According to DFT (LDA), Pd3Zn3Al2 (Pmm2) (at 3 GPa) has a density of states at the Fermi level of 0.290 states/eV per atom.
At the DFT (PBEsol) level, HfNbO6Pb2 (P4/mmm, no. 123) (+1% uniaxial deformation along [001], cell otherwise fixed) shows a density of states at the Fermi level of 0.407 states/eV per atom, an energy relative to the unstrained cell of 1.286 meV/atom and a uniaxial stress, positive in tension of 3.166 GPa.
At the vdW-DF-cx level, ScZr3 (Pm-3m, no. 221) shows a density of states at the Fermi level of 1.628 states/eV per atom.
According to DFT (PBEsol), CuZnH3 (Pm-3m) (at 3 GPa) has a density of states at the Fermi level of 0.225 states/eV per atom.